1. beta-Ga2O3 (space group C2/m), Pt on Ga's site, on the Ga site with 6 O neighbours at a mean 2.00 Å, net spin 1 μB at charge 0 and 0 μB at charge -1: HSE06 (remark: a lower electronic state was found; the host also self-traps holes; such values missed their lab check) luminescence band width at 0 K for capture of a hole by the defect with charge -1 0.56 eV
2. Si, substitutional Au adjacent to substitutional Al, μ_tot(q = +1) = 1 μB, μ_tot(q = 0) = 2 μB: HSE06 (remark: the spin is unsure; such values missed their lab check) PL FWHM (0 K, electron capture, initial charge +1) 0.09 eV, luminescence band width at 0 K for capture of a hole by the defect with charge 0 0.05 eV
3. 4H-SiC (space group P63mc), interstitial N, net spin 1 μB at charge 0 and 0 μB at charge -1, in a metastable form at charge -1: DD-r2SCAN (remark: such values missed their lab check) luminescence band width at 0 K for capture of a hole by the defect with charge -1 0.53 eV
4. monoclinic HfO2, Os atom occupying a Hf lattice site, N↑ − N↓ equivalent to 1 μB at q = -3 and 0 μB at q = -4, higher-lying local minimum at q = -3: HISS (remark: one charge is never the lowest (negative U); the host also self-traps holes; such values missed their lab check) luminescence band width at 0 K for capture of a hole by the defect with charge -4 0.51 eV
5. InGaZnO4 (space group P2/m), Al on Ga's site next to a vacancy of O, with its cations ordered, on the O site with 1 Ga + 3 In neighbours at a mean 2.15 Å, net spin 1 μB at charge +1 and 0 μB at charge 0, in a metastable form at charge 0: DD-r2SCAN (remark: one charge is never the lowest (negative U); the pair isn't bound at some charges; such values missed their lab check) luminescence band width at 0 K for capture of a hole by the defect with charge 0 0.45 eV
6. zinc-blende SiGe (space group F-43m), Ga on Si's site next to a vacancy of Si, an ordered alloy, net spin 0 μB at charge -1 and 1 μB at charge -2: HISS (remark: the same atoms are lower as another defect; the spin is unsure; a lower electronic state was found; the pair isn't bound at some charges; such values missed their lab check) PL FWHM (0 K, electron capture, initial charge -1) 0.11 eV, luminescence band width at 0 K for capture of a hole by the defect with charge -2 0.09 eV
7. low quartz (O2Si), Y atom occupying a Si lattice site, μ_tot(q = 0) = 1 μB, μ_tot(q = -1) = 0 μB: r2SCAN (remark: it has rearranged away from the named sites; such values missed their lab check) PL FWHM (0 K, electron capture, initial charge 0) 0.52 eV
8. gallium nitride GaN, N vacancy adjacent to a Si atom occupying a Ga lattice site, N↑ − N↓ equivalent to 1 μB at q = +3 and 0 μB at q = +2, higher-lying local minimum at q = +2: HSE06 (remark: one charge is never the lowest (negative U); the pair isn't bound at some charges; such values missed their lab check) PL FWHM (0 K, electron capture, initial charge +3) 0.42 eV
9. beta-N4Si3, Bi atom occupying a Si lattice site, μ_tot(q = +1) = 0 μB, μ_tot(q = 0) = 1 μB: HISS (remark: one charge is never the lowest (negative U); such values missed their lab check) PL FWHM (0 K, electron capture, initial charge +1) 0.65 eV, luminescence band width at 0 K for capture of a hole by the defect with charge 0 0.62 eV
10. monoclinic O2Zr, Ge atom occupying a Zr lattice site, μ_tot(q = +1) = 1 μB, μ_tot(q = 0) = 0 μB: HISS (remark: such values missed their lab check) PL FWHM (0 K, electron capture, initial charge +1) 0.60 eV
11. α-Al2O3 (space group R-3c), vacancy of O, net spin 0 μB at charge +2 and 1 μB at charge +1: DD-r2SCAN (remark: such values missed their lab check) PL FWHM (0 K, electron capture, initial charge +2) 0.78 eV, luminescence band width at 0 K for capture of a hole by the defect with charge +1 0.79 eV
12. aluminum nitride AlN, Ru atom occupying an Al lattice site, μ_tot(q = +1) = 0 μB, μ_tot(q = 0) = 1 μB: r2SCAN (remark: such values missed their lab check) PL FWHM (0 K, electron capture, initial charge +1) 0.53 eV, luminescence band width at 0 K for capture of a hole by the defect with charge 0 0.52 eV
13. Ge, C–vacancy pair, μ_tot(q = -2) = 2 μB, μ_tot(q = -3) = 1 μB: HSE06 (remark: the spin is unsure; less sure for a partly filled level; depends on the cell's size; such values missed their lab check) PL FWHM (0 K, electron capture, initial charge -2) 0.07 eV, luminescence band width at 0 K for capture of a hole by the defect with charge -3 0.06 eV